Calculated properties

(CH3)3CNH2 adsorbed on the Mo(110) surface precovered with 10.7 × 10^14 NH/cm², 1.12 nm² cell
functional: rev-vdW-DF2
shortest interfacial N–Mo bond, adsorbate N to surface Mo: 2.48 Å
largest C-C bond length inside the adsorbate: 1.54 Å
d_C–N of the adsorbed species: 1.50 Å